DFT results

Calculations on H⁺ ejection from gaseous CH₂FCH=CH₂ under electron impact (products: CHFCHCH₂ + H⁺ + 2 e⁻) (parent molecule: 3-fluoropropene) with B2GP-PLYP-D3(BJ)//ωB97X-D3(BJ) (remark: this method's mean absolute error is over its lab check's limit) yield a thermochemical threshold energy at 0 K of 17.08 eV.